hybrid DFT (HSE06) run on chalcopyrite CuGaS2 in I-42d, -1.5% (001) biaxial strain finished: calculated band gap = 2.21 eV [experiment: unstrained CuGaS2 (chalcopyrite, I-42d): band gap = 2.5 eV (298 K)]
HSEsol run on PtRh7 in Fm-3m finished: density of states within about 0.2 eV of the Fermi level = 0.936 states/eV per atom